Calculated properties

We ran RPBE on rescaled r²SCAN geometries on a free-standing (110) slab, 1.09 nm thick, of cubic Ir (iridium) (No. 225) (8 atomic layers) (remark: this method missed its lab check on elements' work functions) and found that its electron work function is 4.68 eV.
We ran r²SCAN on r²SCAN+rVV10 geometries on one CO2 molecule in a-SiO2 (at one cell's lowest site, centred 3.04 Å from the nearest atom of the undisturbed glass, closest contact O to O 3.04 Å) (remark: not checked against measurements; a learned potential made the glass) and found that its solution energy E_sol (gas-phase reference, negative = bound) is -0.27 eV.
When an O atom (in C5H9O2; bonded to C, and to Si of the surface; accepting an H bond from O) of reacted acetylacetone (enol) (turned into C5H9O2 (with H from the slab, on Si)) on Si(111), with one H on each top Si atom (coverage 0.87 per nm²) is calculated with HSE06 ΔSCF on r²SCAN+rVV10 geometries (remark: not checked against measurements; other products may be lower), the O 1s BE shift (ref. C-bonded O in Hacac gas) is -0.86 eV.
We ran r²SCAN+rVV10 on SiF4 on a β-Si3N4(0001) substrate with OH and NH areal densities of 6.0 and 6.0 nm⁻², respectively (coverage 0.67 per nm², intact) (remark: the surface is metastable, as it has a lower form) and found that its E_def,surf is 0.01 eV, its energy cost of distorting the adsorbate from its free geometry to its adsorbed geometry is 0.01 eV, its adsorbate-surface interaction energy relative to the deformed fragments is -0.42 eV, its adsorption energy contribution from nonlocal vdW correlation is -0.21 eV, its zero-point energy change upon adsorption (ΔZPE) is 0.02 eV and its top harmonic vibrational wavenumber of the adsorbate is 1034 cm⁻¹.